compound	system	functional	remark	result
HF-induced splitting of GeH(OH)2-SiH3 (SiGe model cluster) at its Ge–Si bond under aqueous conditions	3 extra explicit H2O, [etchant] = 1 M, associative alternative to the lowest pathway found	ωB97M-V/SMD//B3LYP-D4	this method missed its lab check; ωB97M-V's barriers for Ge and SiGe are far above those from measured etch rates	maximum Gibbs energy rise from the reactants or any minimum to a later transition state at 25 °C 161.2 kJ/mol
Si–O scission (cluster: Si(CH3)(OH)2-OSiH3, model for: low-k SiCOH, etchant: aq. H3PO4 with H3O⁺)	associative mechanism, 3 additional explicit waters, preformed etchant complex at 1 mol/L	ωB97M-V/C-PCM//B3LYP-D4	this method missed its lab check	maximum Gibbs energy rise from the reactants or any minimum to a later transition state at 25 °C 82.8 kJ/mol; log10(k_Eyring/s⁻¹) per bond at 25 °C with 1 mol/L pre-associated etchant -1.7
cleavage of the Ge–Sn bond by aqueous HF2⁻ in the GeF3-SnH3 cluster model of GeSn	associative pathway, 3 additional explicit waters, etchant concentration 1 mol/L	ωB97M-V/SMD//B3LYP-D4	this method missed its lab check; B3LYP-D4 and ωB97M-V disagree, so the saddle may be misplaced	maximum Gibbs energy rise from the reactants or any minimum to a later transition state at 25 °C 115.2 kJ/mol; common logarithm of the transition-state theory (TST) rate per bond per second in 1 molar etchant at 25 °C -7.4; per-bond log_10(k_TST/L mol⁻¹ s⁻¹) at 25 °C in the dilute limit -7.4
splitting of the Si–Si bond of the SiGeSn model cluster Si(SiH3)(SnH3)(OH)-SiH3 in water with HF2⁻ as the etching species	associative pathway, 3 additional explicit waters, etchant concentration 1 mol/L	ωB97M-V/SMD//B3LYP-D4	this method missed its lab check; B3LYP-D4 and ωB97M-V disagree, so the saddle may be misplaced	maximum Gibbs energy rise from the reactants or any minimum to a later transition state at 25 °C 84.8 kJ/mol; common logarithm of the transition-state theory (TST) rate per bond per second in 1 molar etchant at 25 °C -2.1; per-bond log_10(k_TST/L mol⁻¹ s⁻¹) at 25 °C in the dilute limit -2.1
the aqueous cleavage of the Si-O bond of Si(OSiH3)(OH)F-OSiH3 (a cluster model of SiO2) by water	3 further explicit waters, in pure water, an alternative to the lowest path found, associative path	LC-ωPBE-D3(BJ)/SMD//B3LYP-D4	this method missed its lab check	maximum Gibbs energy rise from the reactants or any minimum to a later transition state at 25 °C 62.9 kJ/mol
aqueous silicon nitride etch step in which water breaks the Si-N bond of the model cluster Si(NH2)3-NH2 with the help of F⁻	3 extra explicit H2O, [etchant] = 1 M, associative alternative to the lowest pathway found	LC-ωPBE-D3(BJ)/SMD//B3LYP-D4	this method missed its lab check; ωB97M-V's Si-N barriers are far below those from measured etch rates	maximum Gibbs energy rise from the reactants or any minimum to a later transition state at 25 °C 98.4 kJ/mol
aqueous-phase B–O hydrolysis of the borosilicate glass model BF2–OSi(OH)3 with H3O⁺ as the acid	associative pathway, 3 additional explicit waters, etchant concentration 1 mol/L	r2SCAN-D4/SMD//B3LYP-D4	this method missed its lab check; rough, as its top isn't a saddle; a lower path may exist; probably too high, as the hydronium must stay beside the bond	maximum Gibbs energy rise from the reactants or any minimum to a later transition state at 25 °C 42.3 kJ/mol; common logarithm of the transition-state theory (TST) rate per bond per second in 1 molar etchant at 25 °C 5.4
aqueous cleavage of the Si-Si bond of SiH2(OH)-SiH2BH3⁻ (a cluster model of boron-doped silicon) by HF	associative pathway, 3 additional explicit waters, etchant concentration 1 mol/L	r2SCAN-D4/SMD//B3LYP-D4	this method missed its lab check	maximum Gibbs energy rise from the reactants or any minimum to a later transition state at 25 °C 120.5 kJ/mol; common logarithm of the transition-state theory (TST) rate per bond per second in 1 molar etchant at 25 °C -8.3
aqueous-phase silicon–nitrogen bond hydrolysis assisted by HF in silicon nitride modeled as the Si(NHSiH3)2F-NHSiH3 cluster	associative pathway, 3 additional explicit waters, etchant concentration 1 mol/L	PBE0-D3(BJ)/SMD//B3LYP-D4	this method missed its lab check; ωB97M-V's Si-N barriers are far below those from measured etch rates	Gibbs energy of activation at 25 °C taken as the largest increase from the reactants or any preceding minimum on or off the reaction path 56.9 kJ/mol; common logarithm of the transition-state theory (TST) rate per bond per second in 1 molar etchant at 25 °C 2.8
Ge-H cleavage reaction between F⁻(aq) and the Ge(SiH3)2F-H cluster model of SiGe	3 extra explicit H2O, [etchant] = 1 M, associative alternative to the lowest pathway found	ωB97M-V/C-PCM//B3LYP-D4	this method missed its lab check; rough, as a constrained structure stands in for a saddle; ωB97M-V's barriers for Ge and SiGe are far above those from measured etch rates	maximum Gibbs energy rise from the reactants or any minimum to a later transition state at 25 °C 149.8 kJ/mol
the aqueous cleavage of the Si-O bond of Si(OSiH3)2(CH3)-OSiH3 (a cluster model of a low-k organosilicate) by HF with HCl	3 further explicit waters, etchant at 1 mol/L, its parts already together, associative path	LC-ωPBE-D3(BJ)/SMD//B3LYP-D4	this method missed its lab check	maximum Gibbs energy rise from the reactants or any minimum to a later transition state at 25 °C 81.5 kJ/mol; log10(k_Eyring/s⁻¹) per bond at 25 °C with 1 mol/L pre-associated etchant -1.5
aqueous cleavage of the Si-H bond of Si(SiH3)(NH2)(OH)-H (a cluster model of silicon with nitrogen) by HF2⁻	3 extra explicit H2O, [etchant] = 1 M, associative alternative to the lowest pathway found	ωB97M-V/SMD//B3LYP-D4	this method missed its lab check	maximum Gibbs energy rise from the reactants or any minimum to a later transition state at 25 °C 78.6 kJ/mol
the aqueous oxidation of the Si-Ge bond of SiH(GeH3)(SiH3)-GeH3 (a cluster model of SiGe) by H2O2	3 further explicit waters, etchant at 1 mol/L, multistep oxidation	ωB97M-V/SMD//B3LYP-D4	this method missed its lab check; ωB97M-V's barriers for Ge and SiGe are far above those from measured etch rates	maximum Gibbs energy rise from the reactants or any minimum to a later transition state at 25 °C 139.8 kJ/mol; common logarithm of the transition-state theory (TST) rate per bond per second in 1 molar etchant at 25 °C -11.7; per-bond log_10(k_TST/L mol⁻¹ s⁻¹) at 25 °C in the dilute limit -11.7
SiF3-OSi(OH)3 + 2 HF reaction (aqueous, Si-O cleavage, SiO2 cluster model)	microsolvated by 3 additional H2O, c(preassociated etchant) = 1 mol/L, competing associative path, not the lowest path found	ωB97M-V/C-PCM//B3LYP-D4	this method missed its lab check	maximum Gibbs energy rise from the reactants or any minimum to a later transition state at 25 °C 52.7 kJ/mol
the aqueous cleavage of the Si-O bond of Si(OH)2(O⁻)-OSiH3 (a cluster model of SiO2 in an alkali) by H3PO4	3 further explicit waters, etchant at 1 mol/L, associative path	r2SCAN-D4/SMD//B3LYP-D4	this method missed its lab check	maximum Gibbs energy rise from the reactants or any minimum to a later transition state at 25 °C 63.6 kJ/mol; common logarithm of the transition-state theory (TST) rate per bond per second in 1 molar etchant at 25 °C 1.7
the aqueous cleavage of the Si-Si bond of SiH(SiH3)2-SiH3 (a cluster model of silicon) by HO2⁻ (keeping its O-O bond)	3 further explicit waters, etchant at 1 mol/L, an alternative to the lowest path found, associative path	PBE0-D3(BJ)/SMD//B3LYP-D4	this method missed its lab check	maximum Gibbs energy rise from the reactants or any minimum to a later transition state at 25 °C 90.6 kJ/mol